Q: What does ΔSCF with r²SCAN give for h-BN at a strain of (+1.7%, +1.7%) with C substituting for B at (0,0) and (1,1) and for N at (-1,-1), (0,0) and (1,1) and with O substituting for N at (-1,0)?
A: The excitation energy of the triplet state is 2.48 eV.